Computed values

1. aqueous-phase reaction of HF plus HCl with the low-k SiCOH model cluster Si(OSiH$_{3}$)(CH$_{3}$)$_{2}$–OSiH$_{3}$ that breaks the Si–O bond, direct mechanism without adduct formation, not the lowest-energy route found, 3 extra explicit waters, 1 mol L⁻¹ pre-associated etchant: PBE0-D3(BJ)/SMD//B3LYP-D4 (remark: this method missed its lab check) activation free energy at 25 °C (largest rise from the reactants or any earlier minimum) 84.3 kJ mol⁻¹
2. aqueous-phase reaction SiH$_{3}$-SiH$_{3}$ + HF$_{2}$⁻ (Si–Si cleavage, Si cluster model), 2 added explicit waters, c(etchant) = 1 mol/L, along the associative path: PBE0-D3(BJ)/SMD//B3LYP-D4 (remark: this method missed its lab check) activation free energy at 25 °C (largest rise from the reactants or any earlier minimum) 102.0 kJ mol⁻¹, log10 of the per-bond transition state theory rate in s⁻¹ at 25 °C in 1 M etchant -5.1